Calculations on monoclinic PbSnGe$_6$Te$_8$ (Cm) with revPBE (remark: doubtful: it includes the strain energy of another functional's geometry) yield an enthalpy of mixing ΔH$_{mix}$ from the Cm end members SnGe$_3$Te$_4$ and PbGe$_3$Te$_4$ of 0.390 meV per atom.